{"formula": "tetragonal Ga₂Ir₄MnMg", "sg": "#123", "xc": "r2SCAN meta-GGA", "total DOS at the Fermi energy calculated with SOC [per eV per atom]": 0.38}
{"formula": "orthorhombic In₂PtSr₅", "sg": "#55", "xc": "r2SCAN meta-GGA", "total DOS at the Fermi energy calculated with SOC [per eV per atom]": 0.57}
{"formula": "tetragonal Rh₉W₂Mg", "sg": "#123", "xc": "r2SCAN meta-GGA", "total DOS at the Fermi energy calculated with SOC [per eV per atom]": 0.63, "cohesive energy Ec including the spin-orbit interaction [eV/atom]": 5.63}
{"formula": "monoclinic AuCuTe₄", "sg": "#13", "xc": "r2SCAN+rVV10", "total DOS at the Fermi energy calculated with SOC [per eV per atom]": 0.07}
{"formula": "tetragonal BiAuCa₄O", "sg": "#107", "xc": "r2SCAN+rVV10", "total DOS at the Fermi energy calculated with SOC [per eV per atom]": 0.30}
{"formula": "monoclinic Bi₅InHg₂", "sg": "#8", "xc": "r2SCAN+rVV10", "total DOS at the Fermi energy calculated with SOC [per eV per atom]": 0.42}
{"formula": "rhombohedral BiAg₈Ca₃", "sg": "#160", "xc": "r2SCAN meta-GGA", "total DOS at the Fermi energy calculated with SOC [per eV per atom]": 0.42}
{"formula": "monoclinic PuSeS", "sg": "#14", "xc": "r2SCAN meta-GGA", "total DOS at the Fermi energy calculated with SOC [per eV per atom]": 0.64}
{"formula": "orthorhombic Mo₅Ta₇", "sg": "#65", "xc": "r2SCAN meta-GGA", "total DOS at the Fermi energy calculated with SOC [per eV per atom]": 0.78}
{"formula": "SrCu2Sb2", "sg": "C2/m", "xc": "r2SCAN meta-GGA", "total DOS at the Fermi energy calculated with SOC [per eV per atom]": 0.16}
{"formula": "orthorhombic Cu₃PtPd₄", "sg": "#51", "xc": "r2SCAN meta-GGA", "total DOS at the Fermi energy calculated with SOC [per eV per atom]": 0.65}
{"formula": "tetragonal Pt₉RhHf₂", "sg": "#123", "xc": "r2SCAN meta-GGA", "total DOS at the Fermi energy calculated with SOC [per eV per atom]": 0.74, "cohesive energy Ec including the spin-orbit interaction [eV/atom]": 6.03}
{"formula": "cubic SrBa₃Sb₃", "sg": "#198", "xc": "r2SCAN+rVV10", "total DOS at the Fermi energy calculated with SOC [per eV per atom]": 0.75}
{"formula": "orthorhombic Al₅Pt₃Y₂", "sg": "#36", "xc": "r2SCAN meta-GGA", "total DOS at the Fermi energy calculated with SOC [per eV per atom]": 0.42, "cohesive energy Ec including the spin-orbit interaction [eV/atom]": 5.24}
{"formula": "rhombohedral Co₆Nb₆Ta", "sg": "#166", "xc": "r2SCAN meta-GGA", "total DOS at the Fermi energy calculated with SOC [per eV per atom]": 0.91, "cohesive energy Ec including the spin-orbit interaction [eV/atom]": 5.75}
{"formula": "monoclinic Au₄Pd₃Mg₂", "sg": "#12", "xc": "r2SCAN meta-GGA", "total DOS at the Fermi energy calculated with SOC [per eV per atom]": 0.31}